| crystal | system | theory | remark | result |
|---|---|---|---|---|
| Cl-substituted a-HfO₂ that started with 6.7 OH per nm², with 6.7 Cl per nm² replacing OH | recoil ejection of HfCl from the surface, outward-normal kick to the whole HfCl group incl. shared ligands, 3 Hf-O, 3 Hf-Cl and 1 Cl-Hf bonds to the surface, Hf 3.66 Å below the highest atom, 1.19 nm² cell, 0 K, one trajectory, 15.38 eV recoil, departing fragment = kicked atoms plus ligands that stayed on them, minus any that broke away | r²SCAN molecular dynamics | may be off, as the trajectory didn't conserve energy well; a learned potential made the glass | kinetic energy of the departing fragment along the normal (at 179.74 fs) 1.22 eV; kinetic energy of the departing fragment along the normal (at 227.74 fs) 1.05 eV; kinetic energy of the departing fragment along the normal (at 296.69 fs) 0.58 eV; kinetic energy of the departing fragment along the normal (at 376.18 fs) 0.49 eV; kinetic energy of the departing fragment along the normal (at 436.18 fs) 0.60 eV; kinetic energy of the departing fragment along the normal (at 505.14 fs) 0.93 eV |
| H/W(110) at a coverage of 1.2 atoms/nm² | recoil ejection of WH from the surface, WH kicked as a unit along the outward surface normal, shared ligands included, 10 W-W and 2 H-W surface bonds, W 1.10 Å below the topmost atom, 0.85 nm² supercell, T = 0 K, one 10.74 eV recoil trajectory, fragment taken as the kicked atoms with whatever ligands clung to them, less any lost | r²SCAN molecular dynamics | - | kinetic energy of the departing fragment along the normal (at 16.19 fs) 9.49 eV; kinetic energy of the departing fragment along the normal (at 33.79 fs) 7.76 eV; kinetic energy of the departing fragment along the normal (at 51.39 fs) 6.16 eV; kinetic energy of the departing fragment along the normal (at 73.39 fs) 4.25 eV; kinetic energy of the departing fragment along the normal (at 99.39 fs) 2.72 eV; kinetic energy of the departing fragment along the normal (at 131.92 fs) 1.58 eV |